First-principles data

1. sulfohalite (Na6S2O8FCl), point defect Cl_S^{0}, 36-atom simulation cell: PBE+D3 net spin moment of the cell 1 μB, largest spin moment on one atom 0.193 μB
2. ordered W0.75Mo0.25S0.5Se1.5 (No. 6), point defect Mo_W^{0} (site 2 of 3), 24-atom simulation cell: PBE+D3(BJ) mean outward shift of the defect site's first shell of neighbours -0.003 Å, largest shift of a host atom 0.006 Å